DFT results

Al2 S1 Se1 in P-6m2, #187, antimony atom occupying a selenium lattice site, site fraction 1/8 | PBE+D3(BJ) | lattice constant a: 3.629 Å | c-axis lattice parameter: 16.31 Å | average nearest-neighbor distance at the 3-coordinate dopant site: 2.677 Å | atomic volume change ΔΩ/Ω_0: 1.283 %
Cu3Al4 intermetallic in C2/m, #12 | PBE | lattice constant a: 8.823 Å | b lattice parameter: 2.873 Å | c-axis lattice parameter: 7.864 Å | theoretical density: 5.005 g/cm^3 | mean nearest-neighbour distance: 2.596 Å | interaxial angle β in the conventional cell: 96.42 deg
lithium zinc chloride (Li2ZnCl4) in I4_1/amd, #141, sulfur atom occupying a chlorine lattice site, site fraction 1/16 | PBEsol | lattice constant a: 7.225 Å | c-axis lattice parameter: 10.29 Å | average nearest-neighbor distance at the 4-coordinate dopant site: 2.503 Å | atomic volume change ΔΩ/Ω_0: 0.180 %
indium aluminum phosphide (InAlP2) in P-4m2, #115, lead atom occupying an indium lattice site, site fraction 1/8 | PBE | lattice constant a: 4.056 Å | c-axis lattice parameter: 5.777 Å | average nearest-neighbor distance at the 4-coordinate dopant site: 2.715 Å | atomic volume change ΔΩ/Ω_0: 1.361 %